[transition-state theory on ωB97M-V//r2SCAN+rVV10] a-SiO2 with a surface OH coverage of 4.1 per nm², reaction O-H* + Si(OH)(OtBu)3 → O-Si(OtBu)3* + H2O (Si(OH)(OtBu)3 = tris(tert-butoxy)(hydroxy)silane), 10 Pa gas pressure, 1.45 nm² cell (remark: r2SCAN+rVV10 missed its lab check on sticking probabilities; one patch of a glass that a learned potential made; the slab has a lower form; with estimated vibrations): log10 of the rate constant from the adsorbed state in s⁻¹ at 250 °C = -3.4